First-principles data

- fluorite calcium fluoride, Se_{F}: r2SCAN nearest-neighbour Se–F distance, charge state +1 2.10 Å, distance of the Se atom from the lattice site, charge +1 0.04 Å, nearest-neighbour Se–Ca distance, charge state 0 2.64 Å, distance of the Se atom from the lattice site, charge 0 0.01 Å, nearest-neighbour Se–Ca distance, charge state -1 2.58 Å, distance of the Se atom from the lattice site, charge -1 0.00 Å